Simulation summary

formula, space group, system, theory, remark, result
CoNiB2, Amm2, "(110) surface, 5.2 Å film", PBEsol, -, density of states N(E) averaged over approximately E_F ± 0.2 eV 0.450 states/eV per atom
CoFe, Cmmm, "(010) facet, 16.1 Å thick layer", RPBE, -, density of states N(E) averaged over approximately E_F ± 0.2 eV 0.833 states/eV per atom; spin polarization P close to the Fermi level -64.17 %; max. atomic spin moment m_s 2.899 μB
Si2Ta, -, "(0001)-oriented slab, thickness of about 9 Å, with substitution of the outermost Ta by Zr", PBEsol, -, density of states N(E) averaged over approximately E_F ± 0.2 eV 0.598 states/eV per atom
TiMo, -, "(010) film, about 12 Å thick ({110} on the underlying cubic axes)", optB88-vdW, -, density of states N(E) averaged over approximately E_F ± 0.2 eV 1.223 states/eV per atom
hcp Ag, -, "(10-10) facet, 9.9 Å thick layer", revPBE, -, density of states N(E) averaged over approximately E_F ± 0.2 eV 0.282 states/eV per atom
CNb2, -, "(10-10)-oriented slab, thickness of about 8 Å, with substitution of the outermost Nb by Mo", PBE, -, density of states N(E) averaged over approximately E_F ± 0.2 eV 0.829 states/eV per atom
B27 SiTi, -, "(100) facet, 13.1 Å thick layer", LDA, -, density of states N(E) averaged over approximately E_F ± 0.2 eV 0.581 states/eV per atom
Hf2NbN3, Cmcm, "(001) surface, 4.5 Å film", LDA, -, density of states N(E) averaged over approximately E_F ± 0.2 eV 0.498 states/eV per atom
SnGe2, C2/m, -, PBE+D3(BJ), -, density of states N(E) averaged over approximately E_F ± 0.2 eV 0.042 states/eV per atom
AlCo, R-3m, "(11-20) facet, 6.8 Å thick layer", LDA, -, density of states N(E) averaged over approximately E_F ± 0.2 eV 1.106 states/eV per atom; spin polarization P close to the Fermi level -42.79 %; max. atomic spin moment m_s 0.934 μB
Ag2Si2Sr, I4/mmm, "(100) facet, 8.6 Å thick layer", LDA, doubtful, density of states N(E) averaged over approximately E_F ± 0.2 eV 0.395 states/eV per atom
Si4TiV, F222, "(110) facet, 4.0 Å thick layer", PBEsol, -, density of states N(E) averaged over approximately E_F ± 0.2 eV 0.675 states/eV per atom